[HSE06+D3(BJ)] TiPtS4 (space group P-3m1), Rh substituting for Pt, 1 in 6: theoretical gap between the highest occupied and lowest unoccupied levels = 0.000 eV
[HSE06] SnGe12Si3 (space group P3m1), neutral Ge vacancy (site 5 of 12), 64-atom cell (remark: doubtful: the moment doesn't fit the electron count, so bands are partly filled on this k-mesh): theoretical gap between the highest occupied and lowest unoccupied levels = 0.000 eV, total spin moment per cell = 1.5 Bohr magnetons, max. atomic spin moment ms = 0.246 Bohr magnetons
[PBEsol] rhombohedral Pb6SnS7 (space group #148), chlorine incorporated on the sulfur sublattice (next to 6 Pb), 1 in 28: theoretical gap between the highest occupied and lowest unoccupied levels = 0.000 eV
[HSE06] monoclinic CsH4MnO2F4 (space group #15): theoretical gap between the highest occupied and lowest unoccupied levels = 3.844 eV, max. atomic spin moment ms = 3.760 Bohr magnetons
[PBEsol+D3] rhombohedral ZnGeN2 (space group #160): theoretical gap between the highest occupied and lowest unoccupied levels = 0.000 eV
[HSE06] orthorhombic LaCrS3 (space group #62), antimony incorporated on the sulfur sublattice (next to 2 Cr), 1 in 24 (remark: doubtful: the moment doesn't fit the electron count, so bands are partly filled on this k-mesh): theoretical gap between the highest occupied and lowest unoccupied levels = 0.000 eV, total spin moment per cell = 24 Bohr magnetons, max. atomic spin moment ms = 3.142 Bohr magnetons
[TASK] trigonal Rb2Sb2Al2O7 (space group #164), nitrogen incorporated on the oxygen sublattice (5-fold site), 1 in 14: theoretical gap between the highest occupied and lowest unoccupied levels = 1.335 eV
[PBEsol] monoclinic In4Ga3P7 (space group #8), neutral indium vacancy (site 1 of 4), 42-atom cell: theoretical gap between the highest occupied and lowest unoccupied levels = 0.000 eV
[HISS] tetragonal Ba3Tm2O5Cl2 (space group #139): theoretical gap between the highest occupied and lowest unoccupied levels = 5.721 eV, max. atomic spin moment ms = 1.958 Bohr magnetons
[HSE06] simple hexagonal graphite (C), substitutional nitrogen atom, 1 in 36: theoretical gap between the highest occupied and lowest unoccupied levels = 0.000 eV
[HISS] 3R-YCuO2, titanium incorporated on the yttrium sublattice, 1 in 7: theoretical gap between the highest occupied and lowest unoccupied levels = 3.649 eV, total spin moment per cell = 1 Bohr magnetons, max. atomic spin moment ms = 0.811 Bohr magnetons
[HSE06] orthorhombic IrSe2 (space group #62), niobium incorporated on the iridium sublattice (site 2 of 2), 1 in 16 (remark: doubtful: the cell isn't fully relaxed): theoretical gap between the highest occupied and lowest unoccupied levels = 0.066 eV
[LDA] Ga6Al2NP7 (space group R3m), Te substituting for P (site 3 of 7), 1 in 21: theoretical gap between the highest occupied and lowest unoccupied levels = 0.000 eV
[HSE06] monoclinic In7P3AsSb3 (space group #8), neutral phosphorus-on-indium antisite (site 6 of 7), 42-atom cell: theoretical gap between the highest occupied and lowest unoccupied levels = 0.069 eV
[PBEsol] monoclinic ordered InP0.5As0.5 (space group #8), neutral arsenic-on-phosphorus antisite (site 1 of 2), 32-atom cell: theoretical gap between the highest occupied and lowest unoccupied levels = 0.040 eV
[r²SCAN] orthorhombic PbSn3Te4 (space group #65), bismuth incorporated on the tin sublattice (site 1 of 2), 1 in 12: theoretical gap between the highest occupied and lowest unoccupied levels = 0.000 eV
[PBEsol] B1 InN: theoretical gap between the highest occupied and lowest unoccupied levels = 0.000 eV
[B3PW91] In3Se2S (space group P3m1), neutral In-on-Se antisite (site 4 of 4), 48-atom cell (remark: doubtful: the moment doesn't fit the electron count, so bands are partly filled on this k-mesh): theoretical gap between the highest occupied and lowest unoccupied levels = 0.000 eV, total spin moment per cell = 0.500 Bohr magnetons, max. atomic spin moment ms = 0.104 Bohr magnetons
[DD-PBE0] BaH4P2O8 (space group Pccn), neutral H vacancy (site 2 of 2), 60-atom cell: theoretical gap between the highest occupied and lowest unoccupied levels = 5.065 eV, total spin moment per cell = 1 Bohr magnetons, max. atomic spin moment ms = 0.577 Bohr magnetons
[HSE06] trigonal Sr3HfFe2O9 (space group #164): theoretical gap between the highest occupied and lowest unoccupied levels = 0.000 eV, max. atomic spin moment ms = 3.629 Bohr magnetons
[N12] HP2-SiS2 (space group #14), rhodium incorporated on the silicon sublattice (site 3 of 3), 1 in 12: theoretical gap between the highest occupied and lowest unoccupied levels = 0.265 eV
[PBEsol] monoclinic ordered In0.125Ga0.625Al0.25P (space group #6), neutral indium-on-phosphorus antisite (site 6 of 8), 32-atom cell: theoretical gap between the highest occupied and lowest unoccupied levels = 0.000 eV
[B1WC] trigonal ZrVI6 (space group #162), neutral iodine vacancy, 24-atom cell (remark: not the ground state): theoretical gap between the highest occupied and lowest unoccupied levels = 0.842 eV, total spin moment per cell = 8 Bohr magnetons, max. atomic spin moment ms = 2.575 Bohr magnetons
[DSH] YCuS2 (space group P212121), N substituting for S (site 1 of 2), 1 in 16: theoretical gap between the highest occupied and lowest unoccupied levels = 1.916 eV, total spin moment per cell = 1 Bohr magnetons, max. atomic spin moment ms = 0.800 Bohr magnetons
[r²SCAN] monoclinic NiSiO3 (space group #15), neutral nickel vacancy (4-fold site), 40-atom cell: theoretical gap between the highest occupied and lowest unoccupied levels = 0.124 eV
[r²SCAN] monoclinic ZnP2, gold incorporated on the phosphorus sublattice (site 4 of 4), 1 in 16: theoretical gap between the highest occupied and lowest unoccupied levels = 0.095 eV
[LC-ωPBE] orthorhombic MgVO3 (space group #63): theoretical gap between the highest occupied and lowest unoccupied levels = 10.00 eV, max. atomic spin moment ms = 0.768 Bohr magnetons
[LDA] tetragonal ordered CdS0.2Se0.8 (space group #82), neutral selenium self-interstitial, 30-atom cell: theoretical gap between the highest occupied and lowest unoccupied levels = 0.114 eV
[MS-PBEl] monoclinic Ga7As2Sb5 (space group #8), neutral antimony-on-gallium antisite (site 6 of 7), 42-atom cell: theoretical gap between the highest occupied and lowest unoccupied levels = 0.000 eV
[LC-ωPBE] ScVO3 (space group Pnma): theoretical gap between the highest occupied and lowest unoccupied levels = 8.394 eV, max. atomic spin moment ms = 1.619 Bohr magnetons
[AM05] monoclinic InGa4AlSb6 (space group #6): theoretical gap between the highest occupied and lowest unoccupied levels = 0.015 eV
[EV93] tetragonal CuInTe2 (space group #122), silicon incorporated on the indium sublattice, 1 in 8: theoretical gap between the highest occupied and lowest unoccupied levels = 0.000 eV